Computed values

orthorhombic Lu2ScO3 (Pmmn), spin-orbit: if heavy
functional: the bands' velocities (r2SCAN, with PBEsol's spin-orbit correction)
unscreened free-carrier plasma energy (r2SCAN meta-GGA, any SOC correction included): 2.31 eV

tetragonal ThRh2Zn (P4/mmm), spin-orbit: if heavy
functional: the bands' velocities (r2SCAN, with PBEsol's spin-orbit correction)
unscreened free-carrier plasma energy (r2SCAN meta-GGA, any SOC correction included): 3.19 eV

Sc7As4Te3 (R-3m), spin-orbit: if heavy
functional: the bands' velocities (r2SCAN, with PBEsol's spin-orbit correction)
unscreened free-carrier plasma energy (r2SCAN meta-GGA, any SOC correction included): 3.13 eV

rhombohedral HfTi2B6 (R-3m), spin-orbit: if heavy
functional: the bands' velocities (r2SCAN, with PBEsol's spin-orbit correction)
unscreened free-carrier plasma energy (r2SCAN meta-GGA, any SOC correction included): 3.85 eV

monoclinic W2RhPt3 (C2)
functional: the bands' velocities (r2SCAN, with PBEsol's spin-orbit correction)
unscreened free-carrier plasma energy (r2SCAN meta-GGA, any SOC correction included): 5.81 eV

TaW3 (Fm-3m)
functional: the bands' velocities (r2SCAN, with PBEsol's spin-orbit correction)
unscreened free-carrier plasma energy (r2SCAN meta-GGA, any SOC correction included): 6.60 eV

WC-type OsB, spin-orbit: if heavy
functional: the bands' velocities (r2SCAN, with PBEsol's spin-orbit correction)
unscreened free-carrier plasma energy (r2SCAN meta-GGA, any SOC correction included): 6.51 eV

tetragonal TaMoN (P4/nmm)
functional: the bands' velocities (r2SCAN, with PBEsol's spin-orbit correction)
unscreened free-carrier plasma energy (r2SCAN meta-GGA, any SOC correction included): 5.39 eV

rhombohedral Hf3B2N2 (R-3m), spin-orbit: if heavy
functional: the bands' velocities (r2SCAN, with PBEsol's spin-orbit correction)
unscreened free-carrier plasma energy (r2SCAN meta-GGA, any SOC correction included): 5.27 eV

hexagonal ordered Hf2In0.5Ga0.5C (P-6m2), spin-orbit: if heavy
functional: the bands' velocities (r2SCAN, with PBEsol's spin-orbit correction)
unscreened free-carrier plasma energy (r2SCAN meta-GGA, any SOC correction included): 4.06 eV

trigonal Sc2HfN3 (P-3m1)
functional: the bands' velocities (r2SCAN, with PBEsol's spin-orbit correction)
unscreened free-carrier plasma energy (r2SCAN meta-GGA, any SOC correction included): 5.35 eV

orthorhombic WRhPt (Imm2), spin-orbit: if heavy
functional: the bands' velocities (r2SCAN, with PBEsol's spin-orbit correction)
unscreened free-carrier plasma energy (r2SCAN meta-GGA, any SOC correction included): 6.23 eV

CaHf3B8 (P6/mmm), spin-orbit: if heavy
functional: the bands' velocities (r2SCAN, with PBEsol's spin-orbit correction)
unscreened free-carrier plasma energy (r2SCAN meta-GGA, any SOC correction included): 4.00 eV

orthorhombic ZrPdPt2 (Cmcm), spin-orbit: if heavy
functional: the bands' velocities (r2SCAN, with PBEsol's spin-orbit correction)
unscreened free-carrier plasma energy (r2SCAN meta-GGA, any SOC correction included): 2.52 eV

monoclinic In5Te6 (C2/m)
functional: the bands' velocities (r2SCAN, with PBEsol's spin-orbit correction)
unscreened free-carrier plasma energy (r2SCAN meta-GGA, any SOC correction included): 3.85 eV

trigonal Y3C12Sb2 (P-3m1), spin-orbit: if heavy
functional: the bands' velocities (r2SCAN, with PBEsol's spin-orbit correction)
unscreened free-carrier plasma energy (r2SCAN meta-GGA, any SOC correction included): 3.80 eV

hexagonal TaGe2 (P6222)
functional: the bands' velocities (r2SCAN, with PBEsol's spin-orbit correction)
unscreened free-carrier plasma energy (r2SCAN meta-GGA, any SOC correction included): 3.80 eV

In3As2Te (P-3m1), spin-orbit: if heavy
functional: the bands' velocities (r2SCAN, with PBEsol's spin-orbit correction)
unscreened free-carrier plasma energy (r2SCAN meta-GGA, any SOC correction included): 5.11 eV

tetragonal ScHfAs2 (P4/mmm), spin-orbit: if heavy
functional: the bands' velocities (r2SCAN, with PBEsol's spin-orbit correction)
unscreened free-carrier plasma energy (r2SCAN meta-GGA, any SOC correction included): 5.15 eV

orthorhombic ordered TaW0.5Mo1.5 (Amm2)
functional: the bands' velocities (r2SCAN, with PBEsol's spin-orbit correction)
unscreened free-carrier plasma energy (r2SCAN meta-GGA, any SOC correction included): 6.33 eV

tetragonal Li3BiTe (P4/nmm), spin-orbit: if heavy
functional: the bands' velocities (r2SCAN, with PBEsol's spin-orbit correction)
unscreened free-carrier plasma energy (r2SCAN meta-GGA, any SOC correction included): 3.04 eV

tetragonal BiIn3Te4 (I4/mmm)
functional: the bands' velocities (r2SCAN, with PBEsol's spin-orbit correction)
unscreened free-carrier plasma energy (r2SCAN meta-GGA, any SOC correction included): 4.34 eV

hexagonal Lu5Sn3O (P63/mcm), spin-orbit: if heavy
functional: the bands' velocities (r2SCAN, with PBEsol's spin-orbit correction)
unscreened free-carrier plasma energy (r2SCAN meta-GGA, any SOC correction included): 1.88 eV

Mg3Ta3W2Au4 (P4/mmm), spin-orbit: if heavy
functional: the bands' velocities (r2SCAN, with PBEsol's spin-orbit correction)
unscreened free-carrier plasma energy (r2SCAN meta-GGA, any SOC correction included): 4.52 eV

rhombohedral Sc2SbSe (R-3m), spin-orbit: if heavy
functional: the bands' velocities (r2SCAN, with PBEsol's spin-orbit correction)
unscreened free-carrier plasma energy (r2SCAN meta-GGA, any SOC correction included): 4.13 eV

cubic MgPd2Sn (Fm-3m), spin-orbit: if heavy
functional: the bands' velocities (r2SCAN, with PBEsol's spin-orbit correction)
unscreened free-carrier plasma energy (r2SCAN meta-GGA, any SOC correction included): 7.53 eV

hexagonal Pt3InGa2 (P6/mmm), spin-orbit: if heavy
functional: the bands' velocities (r2SCAN, with PBEsol's spin-orbit correction)
unscreened free-carrier plasma energy (r2SCAN meta-GGA, any SOC correction included): 5.78 eV

rhombohedral Pt2Se3 (R-3m)
functional: the bands' velocities (r2SCAN, with PBEsol's spin-orbit correction)
unscreened free-carrier plasma energy (r2SCAN meta-GGA, any SOC correction included): 2.39 eV

cubic Ta2WTc (Fm-3m), spin-orbit: if heavy
functional: the bands' velocities (r2SCAN, with PBEsol's spin-orbit correction)
unscreened free-carrier plasma energy (r2SCAN meta-GGA, any SOC correction included): 6.31 eV

Lu3GaN (Pm-3m), spin-orbit: if heavy
functional: the bands' velocities (r2SCAN, with PBEsol's spin-orbit correction)
unscreened free-carrier plasma energy (r2SCAN meta-GGA, any SOC correction included): 3.48 eV

tetragonal Zr2ReCN (P4/nmm), spin-orbit: if heavy
functional: the bands' velocities (r2SCAN, with PBEsol's spin-orbit correction)
unscreened free-carrier plasma energy (r2SCAN meta-GGA, any SOC correction included): 4.43 eV

orthorhombic ZrTa2C2 (Immm)
functional: the bands' velocities (r2SCAN, with PBEsol's spin-orbit correction)
unscreened free-carrier plasma energy (r2SCAN meta-GGA, any SOC correction included): 4.13 eV